Calculated properties

Calculations on a sulvanite-type Cu$_3$VSe$_4$(110)/orthorhombic perovskite KNbO$_3$(010) junction with r2SCAN+rVV10 yield a work of separation of 0.66 J/m² and an interface dipole of 1.47 eV. Calculations on a monoclinic TaSb$_2$(20$\bar{1}$)/SiO$_2$(100) [I$\bar{4}$2d] junction with r2SCAN+rVV10 (remark: this method failed a lab check: work of separation) yield a work of separation of 0.40 J/m². Calculations on Pbcn W2C(010) on Ima2 Ca2Al2O5(010) with r2SCAN+rVV10 (remark: this method failed a lab check: work of separation) yield a work of separation of 2.24 J/m². With r2SCAN+rVV10, we obtain for Cmcm BaPdS2(010) on Fd-3m Si(111) a work of separation of 1.11 J/m² and an interface dipole of -1.50 eV. With r2SCAN+rVV10, we obtain for P42/mnm MgF2(100) on P-43m Cu3NbS4(110) a work of separation of 0.34 J/m² and an interface dipole of -1.59 eV. With r2SCAN+rVV10, we obtain for a cubic TiIr$_3$(100)/tetragonal TaAs(001) junction a work of separation of 3.62 J/m² and a contact potential of 0.81 eV. Calculations on a cubic Si(111)/trigonal ZrS$_2$(0001) junction with r2SCAN+rVV10 yield a work of separation of 1.17 J/m² and an interface dipole of -1.20 eV. With r2SCAN+rVV10, we obtain for a tetragonal NbP(001)/NaCl-type ThSe(100) junction (remark: the work of separation and contact potential missed their lab checks) a work of separation of 1.54 J/m² and a contact potential of 1.87 eV. With r2SCAN+rVV10, we obtain for Pnma FeB(001) on P63/mmc CuAlO2(10-10) (remark: this method failed a lab check: work of separation) a work of separation of 1.53 J/m². With r2SCAN+rVV10, we obtain for a monoclinic XeF$_4$(10$\bar{2}$)/tetragonal Pb$_2$ZrTiO$_6$(100) [perovskite (110)] junction a work of separation of 1.91 J/m² and an interface dipole of 2.60 eV. With r2SCAN+rVV10, we obtain for Pd(111) on AlPO$_4$(10$\bar{1}$2) (remark: this method failed a lab check: a work of adhesion's change between two substrates) a work of separation of 0.75 J/m², a work of adhesion (at most twice the metal's surface energy) of 0.75 J/m² and a contact angle of 127 degrees. In the lab, Ag on C (graphite) shows a work of adhesion of 0.255 J/m² (1253 K, liquid metal, wetting angle). With r2SCAN+rVV10, we obtain for Ag(111) on C(0001) (graphite structure) (remark: this method failed its lab check) a work of separation of 0.48 J/m² and a work of adhesion (at most twice the metal's surface energy) of 0.48 J/m². With r2SCAN+rVV10, we obtain for Au(111) on Mo2C(101) (ζ-Fe2N structure) a work of separation of 2.65 J/m², a work of adhesion (at most twice the metal's surface energy) of 2.45 J/m² and a contact angle of 0 degrees. With r2SCAN+rVV10, we obtain for a tetragonal NbAs(001)/orthorhombic Ge$_2$ON$_2$(010) junction (remark: this method failed a lab check: work of separation) a work of separation of 2.08 J/m². Calculations on P3221 SiO2(01-11) on Ia-3 Sc2O3(100) with r2SCAN+rVV10 yield a work of separation of 1.82 J/m² and an interface dipole of 1.24 eV. Calculations on TiN(001) on Mo$_2$C(101) with r2SCAN+rVV10 yield a work of separation of 2.86 J/m², a work of adhesion (at most twice the metal's surface energy) of 2.86 J/m² and a contact angle of 42 degrees. Calculations on an orthorhombic Bi$_2$SiO$_5$(110)/cubic Cu$_3$NbS$_4$(110) junction with r2SCAN+rVV10 yield a work of separation of 0.86 J/m² and an interface dipole of -2.49 eV. With r2SCAN+rVV10, we obtain for 2L-LiC$_5$N$_2$H$_3$O$_4$(H$_2$O) a work of separation of 0.403 J/m², a shear stiffness of 20.5 GPa/nm and a gap between the layers' outermost nuclei of -0.059 Å. Calculations on a tetragonal AgAlSe$_2$(101)/tetragonal MgSiAs$_2$(101) junction, fit 2 with r2SCAN+rVV10 yield a work of separation of 0.96 J/m² and an interface dipole of 0.72 eV. Calculations on a tetragonal WSi$_2$(001)/rhombohedral CuRhO$_2$(10$\bar{1}$4) junction with r2SCAN+rVV10 (remark: this method failed a lab check: work of separation) yield a work of separation of 2.79 J/m². With r2SCAN+rVV10, we obtain for I-42d SiO2(100) on R-3 BaSnF6(01-12) a work of separation of 1.38 J/m² and an interface dipole of -0.33 eV. Calculations on a trigonal PtSe$_2$(0001)/orthorhombic Zn$_2$SnO$_4$(001) [spinel (100)] junction with r2SCAN+rVV10 (remark: this method failed a lab check: work of separation) yield a work of separation of 0.42 J/m². Calculations on Im-3m Fe(110) on I-42d SiO2(110) with r2SCAN+rVV10 (remark: this method failed a lab check: work of separation) yield a work of separation of 0.90 J/m². With r2SCAN+rVV10, we obtain for a C49 ZrSi$_2$(010)/orthorhombic MgGeN$_2$(100) junction (remark: this method failed a lab check: work of separation) a work of separation of 2.26 J/m². With r2SCAN+rVV10, we obtain for I41md NbAs(001) on Fm-3m TiN(100) (remark: the work of separation and contact potential missed their lab checks) a work of separation of 0.98 J/m² and a shortest distance across of 2.89 Å. With r2SCAN+rVV10, we obtain for a hexagonal AgCoO$_2$(0001)/hexagonal BN(0001) junction a work of separation of 0.43 J/m². Calculations on Pt(001) on rutile-type TiO$_2$(110) with r2SCAN+rVV10 (remark: this method failed a lab check: a work of adhesion's change between two substrates) yield a work of separation of 0.94 J/m², a work of adhesion (at most twice the metal's surface energy) of 0.94 J/m² and a contact angle of 128 degrees. With r2SCAN+rVV10, we obtain for a trigonal BiPO$_4$(10$\bar{1}$0)/cubic SrTe(100) junction a work of separation of 0.94 J/m² and an interface dipole of 1.38 eV. Calculations on a SiO$_2$(001) [P4$_1$2$_1$2]/tetragonal TeO$_2$(100) junction with r2SCAN+rVV10 yield a work of separation of 1.45 J/m². With r2SCAN+rVV10, we obtain for a C49 ZrSi$_2$(010)/rhombohedral BaGeF$_6$(10$\bar{1}$0) junction (remark: this method failed a lab check: work of separation) a work of separation of 0.56 J/m². Calculations on a NaCl-type NdTe(100)/rhombohedral Ti$_8$C$_5$(01$\bar{1}$2) junction with r2SCAN+rVV10 yield a work of separation of 1.39 J/m² and a contact potential of -0.19 eV. Calculations on a monoclinic Ni$_3$Sn$_4$(100)/hexagonal GaN(10$\bar{1}$0) junction with r2SCAN+rVV10 (remark: this method failed a lab check: work of separation) yield a work of separation of 1.82 J/m².